DFT results

the gas-phase ligand-exchange reaction InF3 + GeH4 → InHF2 + GeH3F was studied in ωB97M-V//ωB97X-D3(BJ) (remark: not checked against measurements), where its enthalpy of activation at 298 K (singlet pathway, from separated reactants) equals 9.4 kJ/mol.

Within rev-vdW-DF2//r²SCAN+rVV10, the etch step (*O)SiF3 + HCl(g) + H2O(g) → *OH + H2O(g) + SiClF3(g) (HCl breaking the last Si-O back bond, with H2O as the proton's relay; once the site has reacted with 2 HF) on α-cristobalite SiO2(101) with 4.9 single silanols per nm² (1.63 nm² cell) (remark: r2SCAN+rVV10 missed its lab check on barriers; a higher saddle may lie on the way; the saddle covers only a later part of the step; the saddle may be that of another motion) is found to have an E_TS (relative to separated reactants) of 0.00 eV.

Within r²SCAN, Hf migration by the vacancy mechanism in PtAl2 (space group Fm-3m) (on Al's site, paired with a vacancy of Al) (remark: this method missed its lab check) is found to have an extrinsic diffusion activation energy (fixed vacancy concentration) of 0.87 eV.

an O vacancy near the interface of SiO2 deposited on the polar faces of Al0.25Ga0.75N (5.9 Å into the amorphous SiO2 from interface 1, the metal face, (0001), of Al0.25Ga0.75N against SiO2, total charge 0, reaction: among the atoms of Si-Si + a free H atom, a step that forms Si-H) was studied in HSE (remark: one path at one site in one model; a more direct path may be much lower; the start was held apart, and is no minimum; a doubtful saddle; no saddle lies above both ends; not checked against measurements), where its forward reaction barrier equals 0.00 eV.